* M-terbium tantalate, Mg incorporated on the Tb sublattice (MgTb): r²SCAN with HSE06 band edges (remark: further charges may be stable) N_unpaired (excluding 4f, q = +3) 0.00, N_unpaired (excluding 4f, q = 0) 1, N_unpaired (excluding 4f, q = -1) 0.00